Calculations on rhodium(III) fluoride (RhF3) in R-3c with revPBE yield a theoretical bandgap of 0.79 eV.
Calculations on NbW2C3 in P-6m2 (P3m1 order with 33% unlike pairs) with PW91 (remark: doubtful: the cells may differ in a second way, such as a distortion that only some of them made, so their differences needn't come from the stated change) yield an energy difference ΔE with respect to the P3m1 arrangement having 17% dissimilar-atom pairs of -411.6 meV atom⁻¹.